At the LAK with a full core hole on r²SCAN geometries level, an O atom (of a hydroxyl; neighbours In at 2.13 Å (which has 5 O), In at 2.19 Å (6 O); H at 0.979 Å; 0.98 Å from the defect) at interstitial H (charge +1; as a hydroxyl; nearest metals Zn at 2.3 Å, In at 2.5 Å, In at 2.6 Å, Ga at 2.8 Å and Zn at 3.0 Å) in a-InGaZnO4 (remark: such values missed their lab check; a learned potential made the glass) shows an O K-edge XANES onset shift (same atom, with defect minus without) of 1.88 eV and a ΔE_centroid (O K-edge XAS, relative to the same atom without the defect) of 0.88 eV.

At the r²SCAN on HSE06 geometries level, a substitutional Ni impurity (Ni_Si) in diamond cubic silicon (charge -1, spin 1/2, about Cs symmetry, nucleus: Si with 1 Ni at 2.27 Å and 3 Si at 2.35 to 2.39 Å, 2.27 Å from the atom with the most spin, mean of 2 alike) (remark: not the lowest state that a search found; the ground state is unsure; the isotropic part lacks core polarization) shows an isotropic hyperfine interaction with the ²⁹Si nucleus of -101 MHz and a silicon-29 dipolar hyperfine coupling constant (A∥ − A_iso)/2 of -11.6 MHz.

At the rev-vdW-DF2//r²SCAN+rVV10 level, the reaction O-H* + HfCp2Cl2 → O-Hf(C5H5)2Cl* + HCl (HfCp2Cl2 = dichlorobis(cyclopentadienyl)hafnium) on a-TiO2 slab with 4.1 surface OH per nm² (1.46 nm² surface unit cell) (remark: r2SCAN+rVV10 missed its lab check on barriers; a lower path may exist; one patch of a glass that a learned potential made; the saddle covers only part of the step) shows an activation energy from the adsorbed state of 0.63 eV and an energy of the transition state with respect to the separated reactants of -0.55 eV.

According to r²SCAN + spin-orbit coupling + Boltzmann transport with a constant mean free path, HfSn in P213, cubic (structure optimized with r2SCAN) (remark: the same calculation in r2SCAN missed its lab check; the lattice has imaginary phonons at 295 K in one or more functionals) has a low-field ordinary Hall constant at 295 K (positive if hole-like) of 1.89 ×10⁻¹⁰ m³/C.

According to hybrid DFT (HSE06), Ce incorporated on the B sublattice (Ce_B) in h-boron nitride in P63/mmc, hexagonal (remark: not checked against measurements) has a highest stable defect charge state of 1 e.

According to rev-vdW-DF2, cyclo[C(CH(CH3)2)CH2CH2C(CH3)CHCH] adsorbed on Ru(10-11) (remark: this method missed its lab check on binding energies; some starts fell apart, so it may be short-lived) has a ΔG of adsorption at 200 °C and a pressure of 10 Pa, harmonic adsorbate model of -1.58 eV, a ΔG of adsorption at 300 °C and a pressure of 10 Pa, harmonic adsorbate model of -1.27 eV and a ΔG of adsorption at 400 °C and a pressure of 10 Pa, harmonic adsorbate model of -0.96 eV.

At the ωB97M-V//ωB97X-D3(BJ) level, the gas-phase dissociative ionization e⁻ + FeCpH(CO) → FeCpH⁺ (rearranged) + CO + 2 e⁻ (remark: not checked against measurements) shows a thermochemical threshold Eth(0 K) of 8.33 eV.

According to r²SCAN+rVV10//rev-vdW-DF2, SiBrN(CH3)2 on Si-terminated C54-TiSi2(111) (remark: the same calculation in rev-vdW-DF2 missed its lab check) has a formation energy referenced to gas-phase CH4, NH3, SiH4, HBr and H2 of 0.01 eV.

According to r²SCAN+rVV10//rev-vdW-DF2, MoH2Cp2 adsorbed on Mo(110) precovered with 6.8 O per nm² (1.75 nm² surface supercell) (remark: the same calculation in rev-vdW-DF2 missed its lab check on clean surfaces) has an energy of adsorption (negative = exothermic) of -3.38 eV.

According to DFT (r2SCAN), the 24 Zn atoms in amorphous mixed oxide of indium, gallium and zinc in the atomic proportions 4:2:3 (quenched structure 4, no defects) (remark: not checked against measurements; a learned potential made the glass) has a mean Zn 1s core-level binding-energy shift in the initial-state approximation for the 20 sites bonded to 4 O, with respect to the mean of all Zn sites of 0.06 eV and a mean Zn 1s core-level binding-energy shift in the initial-state approximation for the 4 sites bonded to 5 O, with respect to the mean of all Zn sites of -0.29 eV.

At the DD-RSH-CAM level, La on Ge's site in cristobalite-like GeSe2 in I-42d (remark: a charge may not be stable; this method missed its lab check on levels) shows a free-to-bound emission linewidth at 300 K (electron capture in charge state 0) of 0.51 eV.

According to HSE06 ΔSCF on r²SCAN+rVV10 geometries, an N atom (in a molecule with no bond to the surface; bonded to 2 H and C; accepting an H bond from O, donating an H bond to O) of intact adsorbed aniline on α-cristobalite SiO2(101) with 4.9 single silanols per nm² (coverage 0.61 per nm²) (remark: not checked against measurements) has a N 1s photoemission binding-energy shift ΔEb from the N site bonded to 2 H and C in an isolated aniline molecule of 0.02 eV.

At the harmonic transition-state theory on optB88-vdW//rev-vdW-DF2 level, the reaction SiClCH3* → SiCH3* + Cl* on Ru/Si-terminated CsCl-type RuSi(110) (remark: the same calculation in rev-vdW-DF2 missed its lab check on barriers) shows a log10(kf/s⁻¹) at 200 °C of 7.2, a log10(kf/s⁻¹) at 300 °C of 8.1, a log10(kf/s⁻¹) at 400 °C of 8.8 and a log10 of the site-normalized backward rate constant in s⁻¹ at unit coverages, 300 °C of 12.0.

At the r²SCAN on r²SCAN+rVV10 geometries level, a freestanding (001)-oriented Hf0.5Zr0.5O2 thin film 6 cation layers thick, cut from the ferroelectric orthorhombic Pca2_1 phase (polar axis ∥ c, alternating Hf/Zr planes, 1 × (O → 2 Cl) per face per 26 Å², +/− faces from as-cut P) (remark: not checked against measurements) shows a total energy of the corresponding bulk phase relative to the bulk m-phase (P21/c) of 55.3 meV per cation.

According to detailed balance with unit sticking on r²SCAN+rVV10//rev-vdW-DF2, PF3 on the Al/Ni-terminated (110) surface of NiAl (remark: the same calculation in rev-vdW-DF2 missed its lab check on binding energies) has a log₁₀ of the desorption rate coefficient in s⁻¹ at 200 °C of 2.6, a log₁₀ of the desorption rate coefficient in s⁻¹ at 300 °C of 5.0 and a log₁₀ of the desorption rate coefficient in s⁻¹ at 400 °C of 6.6.

According to RPBE//r²SCAN+rVV10, the reaction Mg(C5H5)2(g) + H* → MgC5H5* + C5H6(g) (exchange with a surface group; the molecule's C atom bonds to the surface group's H atom, and the rest of the molecule stays on the surface) at a surface P atom on H-covered In0.5Ga0.5P(001)-2×2 (one H on each dimer, 1.28 nm² cell) (remark: not checked against measurements; one random arrangement of the alloy) has an adsorption energy before reaction (negative if bound) of 0.62 eV, an overall reaction energy, from separated reactants to separated products of 0.15 eV, an energy change from separated reactants to products still adsorbed on the surface of 1.10 eV and an energy required to desorb the gaseous product of -0.95 eV.